{"formula": "FeSi4P4", "sg": "P1", "xc": "DFT-r2SCAN", "formation energy per atom [eV per atom]": -0.27}
{"formula": "Ba3CoO5", "sg": "I4/mcm", "xc": "DFT-r2SCAN", "formation energy per atom [eV per atom]": -2.41}
{"formula": "Zr2Fe2Ni5", "sg": "C2/m", "xc": "DFT-r2SCAN", "formation energy per atom [eV per atom]": -0.29}
{"formula": "LuZr2N3", "sg": "Immm, no. 71", "xc": "DFT-r2SCAN", "formation energy per atom [eV per atom]": -1.99}
{"formula": "Ti2NbSn", "sg": "Cmcm", "xc": "DFT-r2SCAN", "formation energy per atom [eV per atom]": -0.36}
{"formula": "Pd3Zn4", "sg": "Immm, no. 71", "xc": "DFT-r2SCAN", "formation energy per atom [eV per atom]": -0.52}
{"formula": "Zr6FeSn2", "sg": "P-62m", "xc": "DFT-r2SCAN", "formation energy per atom [eV per atom]": -0.38}
{"formula": "CaMnSnO4", "sg": "Pnma, no. 62", "xc": "r²SCAN+U", "formation energy per atom [eV per atom]": -2.30}
{"formula": "Nb2Sb4O11", "sg": "P-1", "xc": "DFT-r2SCAN", "formation energy per atom [eV per atom]": -2.00}
{"formula": "Sr3GaP3", "sg": "Cmce, no. 64", "xc": "r²SCAN+rVV10", "formation energy per atom [eV per atom]": -1.20}
{"formula": "Li2NiO2F", "sg": "C2/m, no. 12", "xc": "r²SCAN+U", "formation energy per atom [eV per atom]": -2.06}
{"formula": "Cu3TaSe3S", "sg": "R3m, no. 160", "xc": "DFT-HSE06", "formation energy per atom [eV per atom]": -0.69}